Calculated properties

Calculations on NiIrSi4 (R-3m) with PBEsol yield an electronic density of states near the Fermi level (within about 0.2 eV) of 0.224 states/eV per atom. Calculations on NaRuO2 (R-3m) (-4.5% uniaxial strain along [0001], other dimensions held) with PBE yield a lowest zone-centre optic mode frequency (negative when imaginary) of 202.5 cm-1. Calculations on Ga4Te3Se (P3m1) with PET-OMat-S+D3(BJ) (machine-learned potential) yield an average volume per atom of 29 Å^3/atom. Calculations on SnZn2Hg (F-43m) (P = 3 GPa) with WC yield a calculated bandgap energy of 0.0 eV. In experiments on unstrained Co5La (P6/mmm), the saturation moment per atom is 1.21 μB. Calculations on CaCu5-type Co5La (uniaxially strained by -1.5% along [1-100], zero transverse strain) with PBEsol yield a magnetic moment per atom of 1.1 μB/atom. Calculations on Zn5MgO6 (Cm) with rigid-ion Morse (force field) yield an average volume per atom of 12 Å^3/atom. With PBEsol, we obtain for HfVO4 (P4/mmm) a lattice constant a of 3.453 Å, a c-axis length of 4.854 Å, a density of 8.419 g/cm³, an average distance from each atom to its closest neighbor of 2.090 Å, a shortest center-to-vertex distance in the O coordination polyhedron of 2.080 Å and a d_max from O to its first coordination shell of 2.536 Å. With r²SCAN, we obtain for SnF2 (P41212) (+1% (110) biaxial strain) an ε_∞ (isotropic average) of 3.030 and a long-wavelength index of refraction (isotropic average) of 1.741. With GFN1-xTB (tight binding), we obtain for WSe3 (P6/mmm) an average volume per atom of 32 Å^3/atom. Measurements on HfSiO4 (amorphous) find a band gap of 6.0 eV. Calculations on HfSiO4 (F-43m) with GW (G₀W₀@LDA) yield a calculated bandgap energy of 7.3 eV. Calculations on NaReO4 (I41/a) (+3.6% biaxial strain in the (001) plane, other dimensions held) with WC yield an electron effective mass of 3.38 m_0. Calculations on SnSrCs2Cl6 (P4/mmm) with PET-OMAD-S (machine-learned potential) yield an elastic modulus C44 of 5.47 GPa.